Computed values

| Crystal | Case | Method | Minimum non-bonding separation of adsorbate H from surface Cu [Å] |
|---|---|---|---|
| Al2Me6 adsorbed on bare Cu(111) | molecularly adsorbed at 1.14 per nm² | r2SCAN+rVV10 | 2.42 |